Calculated properties

MgPbS2 (C2/m), (100) surface, 14.0 Å film | r²SCAN+rVV10 | valence band maximum below the vacuum level: 4.49 eV
tetragonal Ga2GeS (I-42d, tetragonal) | HSE06 | calculated band gap E_g: 1.49 eV
gadolinium oxide (Gd2O3), (0001)-oriented film, approximately 12 Å thick, with S on the outermost O sites | PBEsol | electron affinity χ: 5.58 eV
CaPt2AuO6 (C2/m), B substituting for O (3-fold site), 1 in 18 | PBEsol | near-Fermi-level density of states (DOS, window half-width ≈ 0.4 eV): 0.216 states/eV per atom
cubic Br6Cs2Mn (Fm-3m, cubic), niobium dopant on a manganese site (Nb_Mn), site fraction 1/4 | PBEsol | M_tot per cell: 10 Bohr magnetons | highest spin magnetic moment among all atomic sites: 3.191 Bohr magnetons
tetragonal Co2GaZr5 (I4/mcm, tetragonal), aluminum dopant on a gallium site (Al_Ga), site fraction 1/4 | PBEsol | near-Fermi-level density of states (DOS, window half-width ≈ 0.4 eV): 1.188 states/eV per atom
hexagonal Cu4LaPt (P-6m2, hexagonal), cobalt dopant on a platinum site (Co_Pt), site fraction 1/6 | HSE06 | substitution energy: 2.88 eV
tetragonal CaCoF4 (I4_1/a, tetragonal), (101) surface, 9.4 Å thick film | PBEsol+U | electron affinity χ: 2.03 eV
ruthenium diboride (RuB2), (100)-oriented film, approximately 10 Å thick, with Fe on the outermost Ru sites | r²SCAN+rVV10 | work function: 5.08 eV
monoclinic ordered In0.5Ga0.5Sb (Pm, monoclinic), silicon dopant on an antimony site (Si_Sb) (site 5 of 6), site fraction 1/12 | HSE06 (remark: doubtful: it includes the strain energy of another functional's geometry) | substitution energy: 1.15 eV
hexagonal BiMg5 (P-62m, hexagonal), (10-10) surface, 14.4 Å thick film | HSE06 | work function: 3.48 eV
SbGaO2Se (P4mm) | PBEsol | length of lattice vector a: 3.753 Å | c: 5.795 Å | ρ: 6.152 g/cm^3 | mean nearest-neighbour distance: 2.132 Å | average distance from Se to the nearest atom: 2.344 Å
trigonal N6S2TeZr6 (P-31m, trigonal) | r2SCAN | harmonic mean of the directional hole effective masses: 0.461 mₑ | formation energy referenced to the P-3m1 phases of Zr2N2Te and Zr2N2S: 41.97 meV/atom
tetragonal AlAs2In2Sb (I-4m2, tetragonal) | r2SCAN | harmonic mean of the directional hole effective masses: 0.094 mₑ
tetragonal ordered NaBr0.5Cl0.5 (P4/mmm, tetragonal) | PBEsol | ε(0): 7.0
Co3Ag (P-6m2) | r²SCAN+rVV10 | near-Fermi-level density of states (DOS, window half-width ≈ 0.4 eV): 0.788 states/eV per atom | electron spin polarization in an energy window around E_F: -68.64 % | highest spin magnetic moment among all atomic sites: 1.976 Bohr magnetons
monoclinic ordered CsCu3STe0.5Se0.5 (Cm, monoclinic) | r2SCAN | ρ: 4.292 g/cm^3 | mean nearest-neighbour distance: 2.421 Å | length of lattice vector a: 17.17 Å | unit-cell edge length b: 5.322 Å | c: 9.204 Å | β angle of the conventional unit cell: 122.4 deg
orthorhombic MoV6W5 (Immm, orthorhombic) | HSE06 | near-Fermi-level density of states (DOS, window half-width ≈ 0.4 eV): 0.739 states/eV per atom
orthorhombic O3Sr (Aea2, orthorhombic), (100) surface, 8.8 Å thick film | r²SCAN+D3(BJ) | valence band maximum below the vacuum level: 4.26 eV
tetragonal Al3Co2Cu (P4/mmm, tetragonal) | HSE12s | calculated band gap E_g: 0.00 eV
Fe2Co5Ni3 (P3m1), Pt substituting for Co (site 5 of 5), 20% Pt | PBEsol | near-Fermi-level density of states (DOS, window half-width ≈ 0.4 eV): 1.380 states/eV per atom | electron spin polarization in an energy window around E_F: -42.66 % | M_tot per cell: 13.49 Bohr magnetons | highest spin magnetic moment among all atomic sites: 2.448 Bohr magnetons
B2NP (Pmn21), (100) surface, 10.0 Å film | HSE06 | calculated minimum direct band gap: 2.629 eV
tetragonal C4MoTi4 (I4/m, tetragonal), (001) surface, 8.6 Å thick film | HSEsol+SOC | near-Fermi-level density of states (DOS, window half-width ≈ 0.2 eV): 0.188 states/eV per atom
orthorhombic C3OTi4 (Cmmm, orthorhombic), neutral oxygen vacancy defect (v_O), simulation box of 32 atoms | HSE06 | near-Fermi-level density of states (DOS, window half-width ≈ 0.4 eV): 0.234 states/eV per atom
HfTi2Te6 (P-31m) | SCAN+rVV10 | near-Fermi-level density of states (DOS, window half-width ≈ 0.2 eV): 0.406 states/eV per atom
hexagonal CoIrRu2 (P-6m2, hexagonal) | SevenNet-l3i5 (machine-learned potential) | lowest ω_opt(Γ) (< 0 if imaginary): 42.64 cm-1
tetragonal Al2MoRh3 (P4/mmm, tetragonal) | r2SCAN | length of lattice vector a: 2.868 Å | c: 9.938 Å
Ni2AuIn2 (P4/mbm) | MACE-MPA-0 (machine-learned potential) | lowest ω_opt(Γ) (< 0 if imaginary): 29.85 cm-1
tetragonal ordered Mg0.25Hg0.25Zn0.5Te (I-4, tetragonal), gallium dopant on a mercury site (Ga_Hg), site fraction 1/4 | HSE06 (remark: doubtful) | calculated largest gap near E_F: 1.070 eV | M_tot per cell: 0.500 Bohr magnetons | highest spin magnetic moment among all atomic sites: 0.137 Bohr magnetons
tetragonal As4Ge2Sn (P-42m, tetragonal), indium dopant on a germanium site (In_Ge), site fraction 1/8 | r2SCAN | length of lattice vector a: 5.570 Å | c: 5.709 Å | average of the 4 shortest interatomic distances from the doping site: 2.661 Å | lattice volume change on a per-atom basis: 1.194 %
tetragonal CoPd2 (I4/mmm, tetragonal), (001) surface, 11.1 Å thick film | r2SCAN | magnetization M: 0.91 μB per atom
rhombohedral ordered InTe0.4Se0.4S0.2 (R3m, rhombohedral), (11-20) surface, 4.2 Å thick film | r2SCAN | surface energy σ: 0.15 J m⁻²